{"formula": "substitutional Ti on a top-layer N site of the TiN(100) surface", "case": "Ti does not stay on-site when relaxed", "xc": "r²SCAN+rVV10 on rescaled rev-vdW-DF2 geometries", "remark": "the same calculation in rev-vdW-DF2 missed its lab check on pure metals; magnetic, but relaxed without spin; metastable, as the impurity lies lower away from the site; reference state: run without spin, though it may be magnetic", "energy change on moving the impurity to this site from an equivalent site 4.3 Å below the surface [eV]": -4.32}
{"formula": "added Zn atom in a-Si2N2O", "case": "q = 0, mean over supercells", "xc": "PBEsol on r²SCAN geometries", "remark": "not checked against measurements; a learned potential made the glass; the guest binds to a flaw of the glass in some cells; the glass settles at the lowest site, which raises the barrier", "Em (10 Å, from lowest-energy site) [eV]": 2.62}